Simulation summary

| crystal | system | theory | remark | result |
|---|---|---|---|---|
| interstitial gallium near the interface between amorphous Al$_2$O$_3$ and the underlying amorphous InGa$_3$Zn$_2$O$_8$ | 1.3 Å into the amorphous InGa3Zn2O8 from interface 1, bonded to 4 O at charge +3, bonded to 1 Ga + 3 O at charge +1 | TASK | one site in one model; includes a wider rearrangement of the stack; the defect moves or rebonds away from this site; not converged with the cell's size; an unsure charge correction; the same calculation in HSE06 missed its lab check | (+3/+1) charge transition level above the VBM of amorphous InGa$_3$Zn$_2$O$_8$ 2.57 eV |
| interstitial oxygen near the interface between amorphous HfO$_2$ and the underlying amorphous InGa$_3$Zn$_2$O$_8$ | 1.1 Å into amorphous InGa$_3$Zn$_2$O$_8$ from interface 1, bonded to 1 Hf + 1 O at charge +2 and to 1 Ga + 1 Hf + 1 In at charge -2 | r2SCAN | one site in one model; a metastable level in HSE06; the glass itself may hold the carrier; includes a wider rearrangement of the stack; not converged with the cell's size; the same calculation in HSE06 missed its lab check | (0/-1) charge transition level above the VBM of amorphous InGa$_3$Zn$_2$O$_8$ 1.17 eV; (-1/-2) charge transition level above the VBM of amorphous InGa$_3$Zn$_2$O$_8$ 0.42 eV |